{"formula": "Y2ScAlN4", "sg": "C2/m", "case": "(010) surface, 8.1 Å film", "xc": "HSEsol", "theoretical direct gap Eg,dir [eV]": 1.591}
{"formula": "AuPd2Zn", "sg": "P4/mmm, no. 123", "xc": "HSE", "theoretical energy band gap [eV]": 0.00}
{"formula": "ScSe3Si", "sg": "R-3, no. 148", "case": "2D form, 1-layer-thick film", "xc": "MACE-MPA-0+D3(BJ) (machine-learned potential)", "cleaving energy [J/m^2]": 0.33}
{"formula": "Fe6MnNiPt2", "sg": "P4mm, no. 99", "case": "Cr at the Fe position (Cr(Fe)) (next to 8 Fe and 4 Ni), 4.17% Cr-doped", "xc": "r²SCAN", "density of states N(E) averaged over approximately EF ± 0.4 eV [states/eV per atom]": 0.737, "DOS spin polarization near EF [%]": -3.48, "net spin magnetic moment per cell [μ_B]": 79.55, "max. atomic spin moment ms [μ_B]": 3.173}